Calculated properties

Compound & Symmetry & System & Method & Remark & Result \\
\hline
pristine RuAl(110) & - & reacted SF6 (split into F3S (on Ru), 2 × F (on Al and Ru) and F (on Al)), coverage = 1.00/nm2 & r²SCAN on r²SCAN+rVV10 geometries & other products may be lower & post-adsorption work function φ 5.27 eV \\
MgCl$_{2}$ (10$\bar{1}$4) surface & - & ligand transfer Cl* + Sn(acac)2 → acac* + SnCl(acac), which hands acac to a top Mg atom (originally bonded to 5 Cl), cell area 1.56 nm² & r²SCAN+rVV10 & this method missed its lab check on barriers; a lower path may exist & E(TS) − E(adsorbed state) 0.65 eV; energy of the transition state relative to the isolated reactants -1.04 eV; reverse activation energy from an intermediate 0.38 eV; overall barrier height with desorption, max(E$_{j}$ − E$_{i}$) for state j after state i 1.09 eV \\
elemental ruthenium & P6$_{3}$/mmc & silicon as a solute on the (0001) face, unreconstructed vicinal (01$\bar{1}$9) surface, close-packed A-type step (square microfacet), alternating A and B steps, average terrace width 10.5 Å, one Si per 8.1 Å of step length, Si adatom at an hcp hollow site on the terrace & GGA-PBEsol & converged only to about 0.04 eV & work function change relative to the clean surface -0.03 eV \\
Se(NH$_{2}$) + Cl⁺ + 2e⁻ channel in the electron ionization of gas-phase SeCl(NH$_{2}$) & - & - & PBE0-D3(BJ)//ωB97X-D3(BJ) & not checked against measurements & thermochemical threshold at 0 K 15.57 eV \\
HfRuSi & Ima2 & r2SCAN-relaxed structure, c < a < b & HSE & - & Sharvin conductance per unit area through the (111) plane 0.242 ×10¹⁵ S/m² \\
Si dangling bond (backed by two N and one O) with P in place of the Si near the interface of SiO2 on Si3N4 & - & at a depth of 0.7 Å in amorphous Si$_{3}$N$_{4}$ from interface 2 & HSE & one site in one model; this method missed its lab check & isotropic part of the P$\bar{3}$1 hyperfine tensor on the atom with the most spin, charge state +1 2135.9 MHz \\
Co6 cluster adsorbed on monolayer WSe$_{2}$ & - & unreacted with the surface & rev-vdW-DF2 & the same calculation in r2SCAN+rVV10 missed its lab check; rests on an intact structure that is metastable against reacting with the surface & energy of the heaped or upright form less the flat-lying form -1.72 eV \\
gaseous Hf(OMe)4(CO)⁺ & - & doublet, cation of: carbonyltetramethoxohafnium & ωB97X-D3(BJ) & - & highest sum of Hirshfeld atomic spin populations over one methoxido ligand 0.95; Hirshfeld spin on the bound CO 0.00 \\
AlN(0001) surface terminated by NH$_{2}$ on three quarters of the top Al and by NH$_{3}$ on the remaining quarter & - & reaction N-H* + Mo(C6H6)2 → N-Mo(C6H6)(C6H6·H)*, at a gas pressure of 10 Pa, in a 1.00 nm² simulation cell & transition-state theory on r²SCAN+rVV10 & this method missed its lab check on sticking probabilities; a lower path may exist; an upper limit; the polar slab has an unscreened field; with estimated vibrations & log10 of the frequency factor for reaction of the adsorbed molecule in s⁻¹ at 250 °C 12.0; log k (base 10, k in s⁻¹) for the surface reaction from the adsorbed state at 250 °C -22.1 \\
dissociative electron ionisation of an isolated ZrF(OH) molecule into Zr(OH)⁺, atomic fluorine and 2 outgoing electrons & - & - & B2GP-PLYP-D3(BJ)//ωB97X-D3(BJ) & not checked against measurements; a ground state's spin is unsure & thermochemical threshold at 0 K 12.81 eV \\
the reaction chain-C6* → CCCC* + C2* on Al-terminated γ-TiAl(110) & - & chain-C6: a chain of bare carbon atoms & RPBE//rev-vdW-DF2 & - & activation barrier relative to the adsorbed reactant 1.15 eV \\
α-cristobalite SiO$_{2}$(101) surface with 4.9 single silanol groups per nm² & - & C atom (in a molecule with no bond to the surface; bonded to 3 H and C; one of 2 alike) of intact adsorbed acetone, coverage = 0.61/nm2 & r²SCAN ΔSCF on r²SCAN+rVV10 geometries & its lab check passed, but had no case like this & C 1s binding energy (referenced to the vacuum level of the adsorbate-free surface, calibrated to one measured line) 291.18 eV \\